{"formula": "TiRuNiAl intermetallic", "sg": "F-43m", "xc": "PBEsol", "lowest zone-centre optic mode frequency (negative when imaginary) [cm⁻¹]": 196.6}